Computed values

## Pb at the Σ5 (310)[001] symmetric tilt grain boundary in bcc Mo, substituting for Mo 2.1 Å from the boundary plane, one solute atom per 0.78 nm²
r2SCAN results
remark: this method missed its lab check
segregation energy from a substitutional site in bulk Mo (negative if bound): -0.55 eV